First-principles data

BiGaO3 (R-3, No. 148)
functional: SevenNet-0+D3(BJ) (machine-learned potential)
remark: doubtful: it relaxed to a cell whose proportions differ from the given one's by over 8%
elastic stiffness c44: 49.35 GPa
νH: 0.335
longitudinal wave speed cL in a polycrystal: 4.176 km s⁻¹
speed of sound (shear waves, polycrystal): 2.079 km s⁻¹
θD from elastic constants: 292.4 K